First-principles data

A Cd-on-Si substitution in 4H-carborundum [P6₃mc] (4H crystal, hexagonal (h) silicon lattice site, Q = +1, electron spin 3/2, roughly C3v defect geometry) was studied in PBEsol on HSE06 geometries, where its total carbon spin population equals 2.55 electrons, its total cadmium spin population equals 0.21 electrons and its total silicon spin population equals 0.24 electrons.